Simulation summary

1. MgZnO2 (Pmc21) with Ge on 6.25% of the Zn sites (1.3×10²¹ cm⁻³), ordered alloy, periodic array of neutral dopants, at the undoped r2SCAN lattice, site symmetry m, no spin-orbit coupling: r2SCAN (remark: not checked against measurements; another form is close in energy, and other methods may prefer it) ΔE_VBM (doped minus undoped, host cores aligned) -0.001 eV, Bloch spectral weight of the VB edge 81 %, VBM weight on Ge 0.0 %
2. single Ga atom on freestanding monolayer 1H-MoS2 with a top-and-bottom S pair both substituted by O: rev-vdW-DF2 on r2SCAN+rVV10 geometries (remark: not checked against measurements) penetration barrier through the sheet from the landing site 5.03 eV
3. Mo_3 cluster on Si(100)-(2×1) with H on both dimer atoms, one apiece, putative global minimum, including any reaction with the surface: r2SCAN+rVV10 (remark: this method missed its lab check; an atom lies within the surface; includes the cost of raising sunken adatoms to the surface; it reacts with the surface, and a lower structure may well be missing) binding energy per atom relative to isolated adatoms (positive = bound) 0.34 eV
4. amorphous Ga-Zn-O with Ga:Zn = 2:1, O atom (neighbours Ga at 1.89 Å (which has 4 O), Ga at 1.91 Å (5 O), Ga at 1.98 Å (5 O), Zn at 2.12 Å (4 O); 3.74 Å from the defect) at an O vacancy (charge +2; the missing O was bonded to 2 Ga and 1 Zn; nearest metals Zn at 2.2 Å, Ga at 2.9 Å, Ga at 3.4 Å, Ga at 3.4 Å and Zn at 3.4 Å): LAK on r2SCAN geometries (remark: such values missed their lab check; a learned potential made the glass; includes a lasting rearrangement of the glass) ¹⁷O C_Q 3.36 MHz, quadrupolar asymmetry 0.32
5. Al(CH3CH(CH2)CH3)3 adsorbed on Al-terminated θ-CuAl2(001) precovered with 1.6 dmap per nm², 1.83 nm² cell, dmap: 1-dimethylamino-2-propoxide: r2SCAN+rVV10//rev-vdW-DF2 (remark: the same calculation in rev-vdW-DF2 missed its lab check on clean surfaces; the layer rearranges into a higher form than its reference, and a lower one may exist; an adsorbed state may be short-lived; it may split as it lands) E_ad (negative = bound) -0.98 eV, weakening of adsorption relative to the clean surface (positive if weaker) 0.40 eV
6. θ-Al2O3 (space group C2/m), vacancy of O, on the O site with 3 Al neighbours at a mean 1.83 Å, net spin 0 μB at charge +2 and 1 μB at charge +1: r2SCAN (remark: one charge is never the lowest (negative U); this method missed its lab check) transition level ε(2+/+) measured from the VBM 2.64 eV, transition level ε(2+/+) measured down from the CBM 2.93 eV
7. Ga at the Σ3 (112)[1-10] symmetric tilt grain boundary in bcc Mo, one solute atom per 0.73 nm²: r2SCAN (remark: not checked against measurements) solute segregation energy at the fracture surface, lowest-energy site of both surfaces, relative to a substitutional site in bulk Mo (negative means attraction to the surface) -1.40 eV
8. gas-phase dissociation WF6(thf)⁺ (in loosely held pieces) → WF6 + THF⁺, thf: tetrahydrofuran: ωB97M-V//ωB97X-D3(BJ) (remark: not checked against measurements) E_diss at 0 K 0.24 eV
9. amorphous Ga2O3 (a-Ga2O3), Ga atom (bonded to 4 O; 3.95 Å from the defect) at an O vacancy (charge 0; the missing O was bonded to 2 Ga; nearest metals Ga at 1.4 Å, Ga at 1.6 Å, Ga at 2.7 Å, Ga at 3.6 Å and Ga at 3.6 Å): r2SCAN (remark: not checked against measurements; a learned potential made the glass; with the core hole its sign may differ) Ga 1s binding energy shift in the initial-state approximation, relative to the Ga mean in the pristine film 0.02 eV, ΔE_B(Ga 1s, initial state) with respect to the same site in the defect-free cell -0.04 eV
10. gaseous ZnEt(SMe), name: ethyl(methanethiolato)zinc: G0W0@ωB97X-D3(BJ)//ωB97X-D3(BJ) (remark: not checked against measurements) negative of the energy of occupied level 2 relative to vacuum, counted from the highest, degenerate levels grouped 9.4 eV, negative of the energy of occupied level 3 relative to vacuum, counted from the highest, degenerate levels grouped 10.8 eV, negative of the energy of occupied level 4 relative to vacuum, counted from the highest, degenerate levels grouped 12.4 eV, negative of the energy of occupied level 5 relative to vacuum, counted from the highest, degenerate levels grouped 12.5 eV, negative of the energy of occupied level 6 relative to vacuum, counted from the highest, degenerate levels grouped 12.9 eV, negative of the energy of occupied level 7 relative to vacuum, counted from the highest, degenerate levels grouped 14.5 eV
11. amorphous indium gallium zinc oxide with an atomic ratio of In:Ga:Zn = 1:2:1, O atom (bonded to 3 Ga at 1.84 to 1.98 Å), no defects, quench #5: r2SCAN with semicore states (remark: such values missed their lab check; a learned potential made the glass) ¹⁷O C_Q 5.66 MHz
12. beta-Si3N4 (space group P63/m), Mg on Si's site next to Ti on Si's site, net spin 0 μB at charge -2 and 1 μB at charge -3: DD-r2SCAN (remark: the pair isn't bound at some charges; such values missed their lab check) Franck–Condon shift d_FC in charge state -2, from the geometry of charge state -3 0.79 eV, Huang–Rhys factor S for relaxation in charge state -2 from the geometry of charge state -3 9.8, effective phonon energy ħΩ in charge state -2, along the -2/-3 configuration coordinate 70 meV, Franck–Condon shift d_FC in charge state -3, from the geometry of charge state -2 0.77 eV, Huang–Rhys factor S for relaxation in charge state -3 from the geometry of charge state -2 10, effective phonon energy ħΩ in charge state -3, along the -2/-3 configuration coordinate 67 meV